O vacancy near the interface of the (001) face of monoclinic HfO2 on amorphous SiO2, d = 0.6 Å from interface 2 into a-SiO2, first shell 1 Hf / 1 Si; HSE06 (remark: one site in one model; a metastable level; this method missed its lab check); CTL (+1/0) relative to the m-HfO2 VBM: 3.10 eV; energy of the monoclinic HfO2 CBM above the (+1/0) defect transition level: 2.58 eV; thermodynamic transition level ε(+1/0) relative to the valence band maximum of amorphous SiO2: 3.71 eV; trap level (+1/0) below EC of a-SiO2: 3.76 eV